* SiO2 molecular sieve with the ATO structure at 8 bar and 330 K: PBE-D3(BJ) energy relative to the quartz analog 8.5 kJ/mol per T
* pyrite-type SnO2 in Pa-3, cubic: DFT-r2SCAN net magnetic moment μ 0.00 μ_B/atom
* K3Cu4Se4 in P2/m, (10-2) surface: DFT-PBE γ_surf 0.25 J m-2
* Ba2Pt2BeI2 in I4/mmm, tetragonal: a learned potential, on slabs that it relaxed and DFT didn't ⟨γ⟩_Wulff (MLIP-relaxed slabs, not DFT-relaxed) 0.29 J m-2, relative area of the predominant {hkl} family on the equilibrium crystal shape (ECS), from MLIP-optimized slabs without DFT reoptimization 71 %, flatness of the Wulff construction from slabs optimized with a machine-learned interatomic potential and not with DFT 4.79, equilibrium morphology elongation (slabs optimised with an ML potential, not with DFT) 1, sphericity of the equilibrium crystal shape from slabs relaxed with a machine-learning potential rather than DFT 0.63
* H in Al with 100 ppm vacancies at 260 °C: PBE with harmonic transition-state theory and trapping log₁₀ of the apparent diffusion constant in m²·s⁻¹ -8.311, decimal logarithm of the permeability coefficient Φ in mol s⁻¹ m⁻¹ Pa^(−½) -15.22
* Zr4Te3 in C2/m, monoclinic: DFT-r2SCAN enthalpy of formation -0.90 eV per atom
* PrFeB4 in Pbam, orthorhombic: DFT-r2SCAN (remark: 4f moments left out) highest magnetic moment on any atom 2.21 Bohr magnetons, magnetization 0.36 T, spin polarization ratio at the Fermi energy (absolute value) 25 %, energy gain of the FM state over the most stable alternative spin configuration 7.9 meV per magnetic atom
* LaThPbSb in Pmm2, orthorhombic: DFT-PBEsol calculated E_g 0.00 eV
* YZrSb in I4/mmm: r²SCAN+rVV10 highest magnetic moment on any atom 0.08 Bohr magnetons, magnetization 0.05 T, spin polarization ratio at the Fermi energy (absolute value) 21 %, energy gain of the FM state over the most stable alternative spin configuration 3 meV per magnetic atom
* Ga2PTe in R3m, rhombohedral: r²SCAN+rVV10 enthalpy of formation -0.40 eV per atom
* CeNiSi in I4_1md, tetragonal: DFT-r2SCAN highest magnetic moment on any atom 0.53 Bohr magnetons, magnetization 0.12 T, spin polarization ratio at the Fermi energy (absolute value) 38 %, energy gain of the FM state over the most stable alternative spin configuration 6 meV per magnetic atom
* Li2TiF6 in P42/mnm: DD-r²SCANH calculated E_g 10.02 eV